Computed values

Task: estimate the the study of a defect (r2SCAN, along one configuration coordinate) result for Si on P's site in Al2PBr3 (space group I-42d).
Answer: FWHM of the defect emission band at 300 K 0.45 eV and defect electron-phonon coupling strength (Huang-Rhys S) 17.5

Q: What does the study of a defect (r2SCAN, along one configuration coordinate) give for substitutional Mg on the Al site (Mg_Al) in AlSi3C3N (space group P3m1, no. 156)?
A: The FWHM of the defect emission band at 300 K is 0.46 eV and the defect electron-phonon coupling strength (Huang-Rhys S) is 5.2.